DFT results

We ran LDA on Co₃Re (P6₃/mmc) and found that its calculated bandgap is 0.0 eV.
When Hf2GaC (R3m) (at 8 GPa) is calculated with AM05, the calculated bandgap is 0.0 eV.
When SiS₂ (silicon(IV) sulfide) (C2/c) is calculated with HSE06, the calculated bandgap is 2.8 eV.
When Y₄Sb₃Bi (P2/c) is calculated with LDA, the calculated bandgap is 0.0 eV.
We ran HSE06 on η-trimanganese dinitride (ferromagnetic) and found that its calculated bandgap is 0.0 eV.
When Sc₆SnTe₁₀ (R-3m) (+1.5% (0001) biaxial strain) is calculated with HSE06+D3, the calculated bandgap is 0.7 eV.
When Zn₉Te₂SeC₉ (P-62m) is calculated with SCAN+rVV10, the calculated bandgap is 0.0 eV.
When Li₁₀GeP₂S₁₂ (P4₂mc) is calculated with PBEsol, the calculated bandgap is 1.9 eV.